Computed values

[DFT-r2SCAN] tetragonal ZnBeSi₂As₄ (I4̄2m): formation energy = -0.26 eV atom⁻¹